First-principles data

Crystal & Symmetry & System & Method & Remark & Energy above the r2SCAN ground-state configuration (C coordinated by 3 Si and 3 Ni, ZPE not included) [eV] \\
\hline
NiSi & Pnma & interstitial C, another low site, C next to 4 Si and 2 Ni, host Ni displaced off the lattice sites, 0.78 Å from the nearest ideal Ni site & r2SCAN+rVV10 on rescaled r2SCAN geometries & not checked against measurements & 0.11 \\